Computed values

Within harmonic transition-state theory on optB88-vdW//rev-vdW-DF2, CH3NH dissociation into CH3 and NH on the Ni-terminated (100) surface of δ-Ni2Si (lattice axes b < a < c) (remark: the same calculation in rev-vdW-DF2 missed its lab check on barriers) is found to have a log₁₀ of the forward rate constant kf (s⁻¹) at 200 °C of -3.9, a log₁₀ of the forward rate constant kf (s⁻¹) at 300 °C of -0.8, a log₁₀ of the forward rate constant kf (s⁻¹) at 400 °C of 1.3 and a log10 of the site-normalized backward rate constant in s⁻¹ at unit coverages, 300 °C of 1.2.

A S atom occupying a N lattice site in wurtzite aluminum nitride (charge +1, atom: N with 4 Al at 1.91 to 1.93 Å, 4.9 Å from the defect) was studied in DFT (r2SCAN), where its ground-state Bader charge of N equals -2.41 e and its defect-induced change in the Bader charge on nitrogen equals -0.01 e.

the gas-phase reaction Al(CH3CH(CH2)CH3)2Br → Al(CH3CH(CH2)CH3)(CH3CHCH2)Br + CH3 was studied in CCSD(T)//PBE0-D3(BJ) (remark: not checked against measurements), where its ΔrH(298 K) equals 325.6 kJ mol⁻¹.

The recoil ejection of O from the surface of fluorinated monoclinic ZrO2(001), with 7.5 bridging F per nm² (kick along the outward normal to the O atom, which has 2 O-Zr bonds to the surface and lies 0.22 Å below the highest atom, 1.07 nm² cell at 0 K, one trajectory after a recoil of 10.43 eV) was studied in r2SCAN molecular dynamics, where its vertical rise Δz of O at 4.94 fs equals 0.54 Å, its vertical rise Δz of O at 10.75 fs equals 1.07 Å, its vertical rise Δz of O at 16.94 fs equals 1.50 Å, its vertical rise Δz of O at 25.94 fs equals 2.03 Å, its vertical rise Δz of O at 36.87 fs equals 2.55 Å and its vertical rise Δz of O at 49.99 fs equals 3.06 Å.

The reaction O-H* + Mo(NMe2)4 → O-Mo(NMe2)3* + HNMe2 (Mo(NMe2)4 = tetrakis(dimethylamido)molybdenum) at a full inhibitor layer of acetylacetone (enol) (bound by Hacac + OH* → C5H7O2* + H2O; 3.6 per nm²) on a-Al2O3 (7.2 OH/nm²) (1.11 nm² supercell) was studied in r2SCAN+rVV10 (remark: a surface atom is drawn up, over an unknown barrier; an unconfirmed saddle; one patch of a glass that a learned potential made; the slab has a lower form), where its net Bader charge of the reacting O atom at the TS equals -1.45 e, its net Bader charge of the reacting H atom at the TS equals 0.58 e, its net Bader charge of the reacting Mo atom at the TS equals 1.94 e and its net Bader charge of the reacting N atom at the TS equals -1.20 e.

gaseous MnOF2 (name: difluorooxomanganese) was studied in ωB97X-D3(BJ), where its harmonic normal-mode frequency no. 1 of 6 counted from the lowest equals 168 cm^-1, its harmonic normal-mode frequency no. 2 of 6 counted from the lowest equals 187 cm^-1, its harmonic normal-mode frequency no. 3 of 6 counted from the lowest equals 272 cm^-1, its harmonic normal-mode frequency no. 4 of 6 counted from the lowest equals 674 cm^-1, its harmonic normal-mode frequency no. 5 of 6 counted from the lowest equals 780 cm^-1 and its harmonic normal-mode frequency no. 6 of 6 counted from the lowest equals 1049 cm^-1.

Within r2SCAN+rVV10, the etch step SOCl2(g) → Cl (on 1 Si) + SOCl (on 1 N), with the surface's N-Si parted (SOCl2 breaking its S-Cl bond) on clean (10-10) face of beta-Si3N4 (1.32 nm² surface cell) is found to have a zero-point energy correction to the reaction energy relative to the separated reactants of 0.05 eV.

Within r2SCAN on r2SCAN+rVV10 geometries, a C atom (bonded to 2 C and F, and to Si of the surface) of intact adsorbed hexafluorobutadiene on clean C54-TiSi2(001) (surface coverage 0.64 nm⁻²) (remark: the thin slab distorts; the surface is metastable, as it has a lower form; at best metastable, as a reacted form is lower) is found to have a ground-state Bader charge of C of -0.10 e, a net Bader charge of the core-ionized carbon atom, core-hole charge included of -0.89 e and a Bader electron gain ΔN of the adsorbate in response to core ionization (overestimates the transferred charge) of 1.02.

Within ωB97M-V//ωB97X-D3(BJ), the gas-phase dissociative ionization e⁻ + GeMeCl3 → GeCl3⁺ + CH3 + 2 e⁻ (remark: not checked against measurements) is found to have a thermodynamic threshold (T = 0 K) of 11.83 eV.

gaseous B(vinyl)Cl2 (name: dichloro(vinyl)borane) was studied in PBE0-D3(BJ)//ωB97X-D3(BJ) (remark: not checked against measurements), where its ionization energy without geometry relaxation equals 10.61 eV, its adiabatic ionization energy equals 9.99 eV, its vertical electron affinity (VEA) equals 0.49 eV, its adiabatic electron affinity (AEA) equals 0.81 eV and its VDE of the anion equals 1.00 eV.

Within PBEsol on HSE06 geometries, a Ge atom occupying a Ga lattice site neighboring a Ga-site vacancy in monoclinic gallium oxide (charge 0, spin 1, on the Ga site with 4 O at a mean 1.84 Å and the Ga site with 4 O at a mean 1.84 Å, about C2h symmetry, nucleus: Ga with 4 O at 1.83 to 1.86 Å, 4.28 Å from the atom with the most spin, mean of 2 alike) (remark: the isotropic part lacks core polarization) is found to have a gallium-69 contact hyperfine constant of -3.64 MHz and an axial hyperfine coupling constant b of ⁶⁹Ga (with A∥ = a + 2b) of 0.18 MHz.

The reaction [C2H5O]* + Hf(OtBu)4 → OtBu* + [C2H5O]Hf(OtBu)3 (Hf(OtBu)4 = tetrakis(tert-butoxo)hafnium) at a full inhibitor layer of ethanol (bound by EtOH → C2H5O* + ½ H2; 5.7 per nm²), less one molecule per cell, on clean Ru(0001) surface (1.57 nm² supercell) was studied in r2SCAN+rVV10 (remark: not checked against measurements), where its reaction energy from the separated reactants to the adsorbed products equals 0.16 eV.

A substitutional S dopant neighboring C at an interstitial site in diamond cubic silicon (charge +1, spin 1/2, about Cs symmetry, nucleus: Si with 1 S at 2.26 Å and 3 Si at 2.32 to 2.38 Å, 3.25 Å from the atom with the most spin, mean of 2 alike) was studied in PBEsol on HSE06 geometries (remark: another electronic state than HSE06's; the isotropic part lacks core polarization), where its isotropic ²⁹Si hyperfine parameter A_iso equals -16.7 MHz and its anisotropic part b of the silicon-29 hyperfine interaction (where A∥ = a + 2b) equals -1.46 MHz.

Within B2GP-PLYP-D3(BJ)//ωB97X-D3(BJ), the gas-phase dissociative ionization e⁻ + HfH(NMe2) → HfH + NMe2⁺ + 2 e⁻ (remark: not checked against measurements; the spin-orbit correction may lower a closed shell slightly too much; a ground state's spin is unsure; the ion is taken intact, though it has a lower isomer) is found to have a thermodynamic threshold (T = 0 K) of 13.04 eV.

a free-standing (001) film of 6 cation layers cut from monoclinic (P21/c) HfO2 (with 1 HF taken up on each face per 26 Å² cell) was studied in one-shot HSE06 on r2SCAN+rVV10 orbitals and geometries (remark: not checked against measurements; sensitive to the arrangement of H; the k-mesh can miss a band edge), where its ionisation energy (mean of both faces) equals 8.68 eV, its depth of the conduction band minimum below the vacuum level, averaged over both faces equals 2.75 eV and its theoretical band gap Eg (counting any surface states) equals 5.93 eV.

polar Pca2₁ HfO2 containing Ni on 6.25% of cation sites together with compensating O-site vacancies on 3.12% of O sites (zero external stress, one special quasi-random Hf30Ni2O62 cell, domain-wall-free switching with interchange of the spacer and polar layers) was studied in r2SCAN+rVV10, where its average relative displacement of anions and cations on polarization reversal equals 0.502 Å and its average effective charge carried by an anion during switching equals -1.96 e.

Within transition-state theory on r2SCAN+rVV10 (no better than guessing on published processes), the initial uptake of isopropoxodimethylaluminium after the inhibitor aniline (100 Pa; a layer with a one-molecule gap in each cell wherever it stays) on clean Ru(0001) surface versus an a-Al2O3 surface with 7.2 OH groups per nm² (precursor partial pressure 10 Pa) (remark: this method missed its lab check on sticking probabilities; first steps on ideal surfaces, not a film's selectivity; one patch of a glass that a learned potential made; the slab has a lower form; this approach missed its lab check on selectivity; uptake on Ru(0001) may be too high) is found to have a base-10 logarithm of the uptake rate on Ru(0001) relative to Al2O3 at 150 °C of 0.0.

A Na atom occupying a B lattice site in zincblende boron phosphide was studied in r2SCAN with HSE06 band edges (remark: not converged with the cell's size; such peaks were too low in GaN), where its vertical emission energy for radiative electron capture by the +1 state equals 1.20 eV.

A N atom occupying an O lattice site neighboring H at an interstitial site in bixbyite indium oxide [Ia-3] (charge +1, spin 1/2, about C1 symmetry, nucleus: In with 4 O at 2.07 to 2.23 Å and 1 N at 2.15 Å, 2.15 Å from the atom with the most spin) was studied in hybrid DFT (HSE06) (remark: this charge is never the stable one; the isotropic part lacks core polarization), where its Fermi contact hyperfine parameter a of ¹¹⁵In equals -204 MHz and its b(¹¹⁵In) (A∥ = a + 2b) equals -3.74 MHz.

a single gas-phase pair of neutral C and Sr atoms (energetically most favorable electronic state identified) was studied in scalar-relativistic r2SCAN, where its HOMO energy at 1.5 Å equals -3.57 eV, its HOMO energy at 1.6 Å equals -3.30 eV, its HOMO energy at 1.8 Å equals -2.96 eV and its HOMO energy at 2 Å equals -3.20 eV.

Within rev-vdW-DF2//r2SCAN+rVV10, the reaction [C2H5O]* + HfI4 → I* + [C2H5O]HfI3 at a full inhibitor layer of ethanol (bound by EtOH → C2H5O* + ½ H2; 6.7 per nm²), less one molecule per cell, on clean W(110) surface (1.48 nm² supercell) (remark: not checked against measurements; a lower path may exist; from a constrained structure, not a true saddle; the reference layer relaxed to a lower form; the top may be a constrained point on the way into the layer) is found to have a ΔE‡ relative to the separated reactants of 1.46 eV.

Within HSE06 on r2SCAN geometries, a Zn atom (bonded to 4 O; to 5 O without the defect; 3.54 Å from the defect) at interstitial H (charge -1; as a hydroxyl; nearest metals Ga at 2.4 Å, Zn at 2.6 Å, Ga at 2.6 Å, In at 2.7 Å and In at 2.9 Å) in a-InGaZnO4 (cooling rate 3 K/ps) (remark: such values missed their lab check; a learned potential made the glass; metals trap two of the electrons, and in HSE06 such forms are almost never as stable as charge +1; includes a lasting rearrangement of the glass) is found to have a ⁶⁷Zn quadrupole coupling constant (C_Q) of 18.6 MHz.

An arsenic–gallium divacancy in zincblende gallium arsenide [F-43m] (charge +1, spin 1/2, about Cs symmetry, nucleus: As with 4 Ga at 2.45 to 2.47 Å, 4.06 Å from the atom with the most spin) was studied in hybrid DFT (HSE06) (remark: sensitive to the k-mesh), where its site spin magnetisation (Voronoi-cell integration) equals 0.041 electrons, its l = 0 projected spin population in the atom's PAW sphere equals 0.001 electrons and its integrated p spin density inside the atomic PAW sphere equals 0.024 electrons.

Within ωB97M-V//ωB97X-D3(BJ), gaseous GaCl2(NSi2H6) (name: dichloro(disilylamido)gallium) is found to have an ionization energy without geometry relaxation of 10.05 eV.

Within hybrid DFT (HSE06), substitutional Si_Hf in the a-HfO2-based stack between TiN(001) electrodes, O excess 5.2 nm⁻² (3.1 Å from the electrode's outer plane at interface 1, in the amorphous HfO2, at a site bonded to 1 N + 7 O, 8.6×10¹³ per cm²) (remark: one site in one model; the defect moves or rebonds away from this site) is found to have a number of electrons donated to the metal gate by the defect, Bader partitioning of -0.05 and a charge state of the Si atom by Bader charge partitioning of 3.30 e.

wurtzite AlN co-doped with Ca (16.7% of cation sites) and Hf (16.7% of cation sites) ((0001) thin film under -3% biaxial strain, one quasirandom Al32Ca8Hf8N48 supercell) was studied in r2SCAN+rVV10, where its crystal density equals 4.845 g cm⁻³, its effective polar optical phonon frequency in the plane normal to c equals 580 cm^-1 and its effective polar phonon frequency for E ∥ c equals 519 cm^-1.

Within B2GP-PLYP-D3(BJ)//ωB97X-D3(BJ), gaseous GeMe3(CH2Ph) (name: (benzyl)trimethylgermane) (remark: not checked against measurements) is found to have an ionization energy without geometry relaxation of 8.28 eV and an adiabatic ionization energy of 7.82 eV.

Within RPBE on r2SCAN geometries, Nb on Ir's site at the coherent twin boundary on (111) in iridium (Ir) [Fm-3m] (remark: not checked against measurements; the reference site may not be converged) is found to have a segregation energy at the site closest to the fault plane (negative = bound) of -0.107 eV and a segregation energy at the lowest-energy site near the fault (negative = bound) of -0.146 eV.

InNi2Ti2 [P4_2/mnm] (crystal structure from r2SCAN) was studied in LAK, where its average carrier speed at the Fermi level equals 3.15 ×10⁵ m/s.

gaseous [BaCl2]2 was studied in PBE0-D3(BJ), where its shortest Ba-Cl bond length (center to ligand) equals 2.749 Å, its d_max(Ba-Cl), center to ligand equals 3.076 Å, its intrinsic atomic orbital charge on the central Ba equals 1.82 e, its q(Ba) of the central atom from Bader analysis equals 1.61 e and its separation of the two central atoms equals 3.913 Å.

Within RPBE//rev-vdW-DF2, the reaction CH2CH(C)O* → CH2CHO* + C* on Mo(321) (remark: not checked against measurements) is found to have a surface reaction energy ΔE, each adsorbate in its own cell of -0.11 eV.

Within r2SCAN+rVV10, a shorted capacitor of wurtzite Zn0.67Mg0.33O (0001) between Ti-ended TiN(111) electrodes (8 cation planes thick, ordered alloy with zigzag chains of the rarer cation, rock-salt TiN strained to fit the film, single domain) (remark: not checked against measurements) is found to have a second in-plane principal strain ε2 of the electrode lattice-matched to the film (tension positive) of -6.1 % and an electrode ε1 (higher principal value, matched to film, tensile +) of -6.1 %.